slab model of the orthorhombic Pca21 Hf₀.₅Zr₀.₅O₂ (011) surface (free-standing, 8 cation layers), polar axis c, Hf and Zr in alternate planes, with 1 NH3 taken up on each face per 37 Å² cell / r2SCAN+rVV10 (remark: not checked against measurements; it may have no barrier to the lower form; only metastable) / average Bader charge on the cations of cation plane 1, counting from the surface with positive polarization charge: 2.60 e / average Bader charge on the cations of cation plane 2, counting from the surface with positive polarization charge: 2.67 e / average Bader charge on the cations of cation plane 3, counting from the surface with positive polarization charge: 2.66 e / average Bader charge on the cations of cation plane 4, counting from the surface with positive polarization charge: 2.67 e / average Bader charge on the cations of cation plane 5, counting from the surface with positive polarization charge: 2.67 e / average Bader charge on the cations of cation plane 6, counting from the surface with positive polarization charge: 2.67 e
isolated slab with 7 metal-atom layers built from bulk P42/nmc ZrO₂ in the (112) orientation, indexed on a 3.6 × 3.6 × 5.2 Å cell, bare / r2SCAN+rVV10 (remark: not checked against measurements) / average cation Bader charge in cation layer 1 from the surface (averaged over both surfaces): 2.60 e / average cation Bader charge in cation layer 2 from the surface (averaged over both surfaces): 2.66 e / average cation Bader charge in cation layer 3 from the surface (averaged over both surfaces): 2.70 e / average cation Bader charge in cation layer 4 from the surface (averaged over both surfaces): 2.68 e
freestanding (100)-oriented cubic Fm-3m HfO₂ thin film with a thickness of 6 cation layers, bare, held to its symmetry / r2SCAN+rVV10 (remark: not checked against measurements; keeps its phase only while its symmetry is held) / average cation Bader charge in cation layer 1 from the surface (averaged over both surfaces): 2.55 e / average cation Bader charge in cation layer 2 from the surface (averaged over both surfaces): 2.69 e / average cation Bader charge in cation layer 3 from the surface (averaged over both surfaces): 2.69 e
substrate-free film of 6 cation layers cut parallel to (101̄0) from a wurtzite-type AlN crystal (P63mc), 2×1 cell, with 1 H2O taken up on each face per 31 Å² cell / r2SCAN+rVV10 (remark: not checked against measurements) / average cation Bader charge in cation layer 1 from the surface (averaged over both surfaces): 2.42 e / average cation Bader charge in cation layer 2 from the surface (averaged over both surfaces): 2.41 e / average cation Bader charge in cation layer 3 from the surface (averaged over both surfaces): 2.42 e
a free-standing (100) film of 6 cation layers cut from β (C2/m) Ga2O3, indexed on a 12.2 × 3.0 × 5.8 Å cell, 2×1 cell, with 1 × (O replaced by 2 Cl) on each face per 35 Å² cell / r2SCAN+rVV10 (remark: not checked against measurements) / average cation Bader charge in cation layer 1 from the surface (averaged over both surfaces): 1.90 e / average cation Bader charge in cation layer 2 from the surface (averaged over both surfaces): 1.95 e / average cation Bader charge in cation layer 3 from the surface (averaged over both surfaces): 1.96 e
freestanding (100)-oriented rutile SnO₂ (P42/mnm) film 4 cation layers thick, bare / r2SCAN+rVV10 (remark: not checked against measurements) / average cation Bader charge in cation layer 1 from the surface (averaged over both surfaces): 2.45 e / average cation Bader charge in cation layer 2 from the surface (averaged over both surfaces): 2.59 e